Calculated properties

| Formula | Symmetry | Case | experimental value | Method | Result |
|---|---|---|---|---|---|
| Li2MnSn | Fm-3m | - | - | DFT-PBE | density 4.69 g/cm³; energy above competing phases 253 meV/atom; cohesive energy 2.61 eV/atom; states at Fermi level 0.30 per eV per atom |
| ordered inverse spinel magnesium gallium oxide | P4<sub>1</sub>22, tetragonal | without spin polarization | MgGa2O4 (spinel, Fd-3m): density 5.317 g/cm³ (single crystal, X-ray density) | r²SCAN+U | density 5.35 g/cm³ |